{"compound": "AgLa2Zn3Al4", "space_group": "P-4m2", "method": "r²SCAN", "basal-plane resistivity due to electron-phonon scattering at 300 K [μΩ·cm]": 16.57, "c-axis ρ_e-ph at 300 K [μΩ·cm]": 23.45, "electron-phonon coupling constant λ": 0.316, "electronic mean free path ℓ at 300 K [nm]": 9.428}
{"compound": "TiAg", "space_group": "P-3m1", "system": "4 + 4 superlattice", "method": "rMS-RPBEl", "electronic density of states near the Fermi level (within about 0.4 eV) [states/eV per atom]": 0.826}